Calculated properties

According to r2SCAN on HSE06 geometries, hafnium-site tin neighboring oxygen-site nitrogen (Sn_Hf–N_O) in monoclinic HfO2 (charge +2, spin 1/2, on the O site with 3 Hf at a mean 2.08 Å, about C1 symmetry, nucleus: O with 1 N at 1.39 Å and 3 Hf at 2.25 to 2.28 Å, 1.39 Å from the atom with the most spin) (remark: in a test radical the isotropic part was over 25% off the all-electron value) has an isotropic part of the ¹⁷O hyperfine tensor of -23.4 MHz and a ¹⁷O anisotropic HFCC A_aniso (A∥ = A_iso + 2A_aniso) of -20.7 MHz.